Computed values

Compound  Symmetry  System  Method  Remark  E_f [eV]
tetragonal Ga5RuSc  P4/mmm  neutral Ga antisite on the Sc site (Ga_Sc), 28-atom cell, from the pure elements  SevenNet-0 (machine-learned potential)  -  2.5
La2RhAu3Zn4  P-4m2  neutral La-on-Au antisite (4-fold site), 30-atom cell, from the pure elements  r2SCAN meta-GGA  -  1.4
AuSnSb  F-43m  neutral Sn-on-Au antisite, 24-atom cell, from the pure elements  PET-MAD-S 1.6 (machine-learned potential)  -  1.1
orthorhombic AlInP2  Aem2  neutral interstitial Al (Al_i), 32-atom cell, from the pure elements  DFT (PBEsol)  -  3.1
Sn6GeSi9  Cm  neutral Si vacancy (site 7 of 9), 48-atom cell, from the pure elements  DFT-LDA  doubtful: it includes the strain energy of another functional's geometry  0.6
tetragonal AlInSc6N8  P-42m  neutral Sc vacancy (V_Sc) (site 2 of 3), 32-atom cell, from the pure elements  r2SCAN meta-GGA  doubtful: the cell, or its vacuum, may be too small for this result  9.5
Co2HfCSi  Cmcm  neutral C interstitial, 30-atom cell, from the pure elements  HSE06 hybrid DFT  doubtful: it includes the strain energy of another functional's geometry  2.4
tetragonal Ru3Ti2Sc  P4/mmm  neutral Sc vacancy (V_Sc), 54-atom cell, from the pure elements  DFT (PBEsol)  doubtful  4.3
Sc2Pt4ZnSi3  P-4m2  neutral Si-on-Pt antisite (site 2 of 3), 30-atom cell, from the pure elements  MACE-MPA-0 (machine-learned potential)  -  1.7
monoclinic NpBaP2O8  C2/c  neutral O vacancy (V_O) (site 4 of 4), 48-atom cell, from the pure elements  r2SCAN meta-GGA  doubtful: it includes the strain energy of another functional's geometry  5.0
tetragonal CoCr2  I4/mmm  neutral Co vacancy (V_Co), 27-atom cell, Co-rich  DFT (PBEsol)  -  2.7
half-Heusler IrNbGe  F-43m  neutral Li interstitial defect (Li_i), 24-atom cell, from the pure elements  OFR2  doubtful: it includes the strain energy of another functional's geometry  0.3
rhombohedral Sr4Te3  R-3m  neutral Sr vacancy (V_Sr) (6-fold site), 28-atom cell, Sr-rich  DFT-LDA  doubtful: it includes the strain energy of another functional's geometry  3.2
tetragonal IrLaSiP  P4/nmm  neutral Si antisite on the Ir site (Si_Ir), 32-atom cell, from the pure elements  DFT (PBEsol)  -  2.1
trigonal Sn5S6Se4  P3m1  neutral S antisite on the Se site (S_Se) (site 2 of 4), 45-atom cell, from the pure elements  DFT-LDA  doubtful: it includes the strain energy of another functional's geometry  -0.3
orthorhombic GaInAs2  Pmm2  neutral As antisite on the Ga site (As_Ga) (site 1 of 2), 24-atom cell, from the pure elements  r2SCAN meta-GGA  -  2.2
CaCu11Si  P-1  neutral Cu vacancy (next to 10 Cu), 26-atom cell, from the pure elements  r2SCAN meta-GGA  -  1.2
monoclinic ZrY5Sb6  C2/m  neutral Y vacancy (V_Y) (site 2 of 3), 36-atom cell, from the pure elements  DFT (PBEsol)  doubtful  3.9
tetragonal BiBa5As2  I4/mcm  neutral Bi vacancy (V_Bi), 32-atom cell, from the pure elements  DFT (PBEsol)  doubtful: it relaxed to a cell whose proportions differ from the given one's by over 8%  3.4
monoclinic Ga6In2P7As  Cm  neutral P antisite on the Ga site (P_Ga) (site 4 of 4), 32-atom cell, from the pure elements  DFT (PBEsol)  doubtful  2.4
tetragonal Ga8RuZr2  P4/mmm  neutral Zr vacancy (V_Zr), 44-atom cell, from the pure elements  DFT (PBEsol)  -  2.2
InAl5As3Sb3  P3m1  neutral As vacancy (next to 4 Al), 36-atom cell, from the pure elements  GAM  -  3.6
cubic Co4RhNb  F-43m  neutral Co antisite on the Rh site (Co_Rh), 24-atom cell, from the pure elements  PET-OMat-S (machine-learned potential)  -  0.7
trigonal MoCs2F6  P-3m1  neutral Cs vacancy (V_Cs), 27-atom cell, from the pure elements  r2SCAN meta-GGA  -  3.7
Cd2Zn3S2Se3  Imm2  neutral Zn interstitial, 30-atom cell, from the pure elements  DFT-LDA  doubtful: it includes the strain energy of another functional's geometry  2.0
Mg4Pd2Sn5  P2/m  neutral Sn vacancy (site 2 of 3), 33-atom cell, from the pure elements  DFT (PBEsol)  doubtful  0.8
orthorhombic Zn2CdSTe2  C222  neutral Te vacancy (V_Te), 24-atom cell, from the pure elements  r2SCAN+D4  -  2.1
FeAg2ZnO4  P2/m  neutral Ag vacancy (site 1 of 2), 32-atom cell, from the pure elements  r2SCAN+rVV10  doubtful: it includes the strain energy of another functional's geometry  1.4
orthorhombic AlLa2Si  Pmc21  neutral La vacancy (V_La) (15-fold site), 32-atom cell, from the pure elements  HSE06 hybrid DFT  doubtful: it includes the strain energy of another functional's geometry  3.2
trigonal Mo3TaS7Te  P3m1  neutral interstitial Ta (Ta_i), 36-atom cell, from the pure elements  rVV10  -  2.0
monoclinic W4STe7  Pm  neutral W vacancy (V_W) (site 3 of 4), 24-atom cell, from the pure elements  MACE-MPA-0 (machine-learned potential)  doubtful: it includes the strain energy of another functional's geometry  1.8
monoclinic digallium pentatelluride  C2/m  neutral Te antisite on the Ga site (Te_Ga), 35-atom cell, Te-rich  BEEF-vdW  doubtful: it includes the strain energy of another functional's geometry  1.2